{"compound": "the second intermediate in the aqueous cleavage of the Sn-O bond of Sn(OH)3-OZn(OH)(H2O)2 (a cluster model of an oxide of In, Ga, Zn or Sn, such as IGZO or ITO) by oxalic acid", "system": "3 further explicit waters, etchant at 1 mol/L, a path on which the metal first binds the new group; at this point: with the bond whole and a new group other than water on the metal", "method": "ωB97M-V/SMD//B3LYP-D4", "Sn-O Wiberg bond order (bond to the leaving group)": 0.49, "intrinsic atomic orbital charge on the central Sn [e]": 1.95, "intrinsic atomic orbital charge on the leaving O [e]": -0.97}
{"compound": "hydroxylated monoclinic HfO2(-111), with 2.3 terminal OH and 2.3 bridging OH per nm²", "system": "C atom (bonded to 3 H and N; one of 8 alike) of intact adsorbed Sn(NMe2)4, coverage 0.76 per nm²", "method": "r2SCAN on r2SCAN+rVV10 geometries", "remark": "at best metastable, as a reacted form is lower", "Bader charge of C (ground state) [e]": 0.37, "Bader charge of C (with the core hole, counting its charge) [e]": -0.76, "adsorbate's gain of Bader electrons with the core hole (which overstates the charge transfer)": 0.14, "range of the initial-state C 1s shifts over the like atoms (highest less lowest) [eV]": 0.57}
{"compound": "fluorinated α-Al2O3(0001) with 15.3 F/nm²", "system": "ligand transfer F* + AlH(CH3)2 → H* + AlF(CH3)2, which hands H to a top Al atom (originally bonded to 3 O and 3 F), lateral cell area of 1.37 nm²", "method": "RPBE//r2SCAN+rVV10", "remark": "r2SCAN+rVV10 missed its lab check on barriers; a lower path may exist", "activation barrier (from the adsorbed state) [eV]": 1.84, "transition-state energy (relative to the separated reactants) [eV]": 2.07, "reverse barrier (from the adsorbed products) [eV]": 1.95, "overall barrier (largest rise from any state to a later one, desorption included) [eV]": 2.07}
{"compound": "tetragonal (P42/nmc) Hf0.5Zr0.5O2 with Sr on 3.12% of the cation sites, compensating vacancies on 1.56% of the O sites and uncompensated vacancies on 3.12% of the O sites", "system": "stress-free, one quasi-random Zr16Hf15SrO61 cell", "method": "DFT-LDA", "remark": "not checked against measurements; the tetragonal cell is distorted, and is tetragonal only on average", "shortest edge of the pseudocubic cell [Å]": 5.045, "middle edge of the pseudocubic cell [Å]": 5.045, "longest edge of the pseudocubic cell [Å]": 5.082}
{"compound": "amorphous indium gallium oxide with an atomic In:Ga ratio of 2:1", "system": "O atom (bonded to 3 In; to 3 In and 1 Ga without the defect; 1.87 Å from the defect) at an O vacancy (charge +2; the missing O was bonded to 2 In and 2 Ga; nearest metals In at 1.8 Å, Ga at 2.1 Å, In at 2.2 Å, Ga at 2.6 Å and Ga at 3.4 Å)", "method": "LAK on r2SCAN geometries", "remark": "such values missed their lab check; a learned potential made the glass; includes a lasting rearrangement of the glass", "quadrupole coupling C_Q of ¹⁷O [MHz]": 4.20}
{"compound": "a-In–Ga–Zn–O with cation ratio In:Ga:Zn = 10:1:1", "system": "O atom (bonded to 3 In and 1 Zn; 3.32 Å from the defect) at an O vacancy holding one H (charge -1; as H on metal; the missing O was bonded to 4 In; nearest metals In at 2.0 Å, In at 2.4 Å, Zn at 2.6 Å, In at 2.8 Å and In at 2.8 Å)", "method": "HSE06 on r2SCAN geometries", "remark": "such values missed their lab check; a learned potential made the glass; it may ionize in a larger cell; metals trap two of the electrons, and in HSE06 such forms are almost never as stable as charge +1; includes a lasting rearrangement of the glass", "quadrupole coupling C_Q of ¹⁷O [MHz]": 0.96}
{"compound": "interstitial F in amorphous Ga-Zn oxide (Ga:Zn = 1:2)", "system": "at a site where it rests at charge -1 as a fluoride ion, with F bonded to Ga at 1.96 Å, Zn at 2.05 Å, Zn at 2.42 Å, Fermi level at the conduction band minimum, against ½F2", "method": "HISS", "remark": "a learned potential made the glass; not checked against measurements; one site in one model", "formation energy (charge -1) [eV]": -3.85}
{"compound": "4H-SiC", "system": "antisite carbon on the silicon sublattice next to a carbon interstitial (C_Si–C_i), 4H polytype, charge +1, spin 1/2, on the quasi-cubic site of Si, about Cs symmetry, nucleus: C with 3 C at 1.40 to 1.47 Å, part of the defect, 1.4 Å from the atom with the most spin", "method": "HSE06 hybrid DFT", "isotropic ¹³C hyperfine coupling a [MHz]": -22.1, "axial ¹³C hyperfine coupling b (A∥ = a + 2b) [MHz]": -1.43, "net spin on the atom (in its Voronoi cell) [electrons]": -0.004, "net s spin on the atom (in its PAW sphere) [electrons]": -0.003, "net p spin on the atom (in its PAW sphere) [electrons]": -0.013}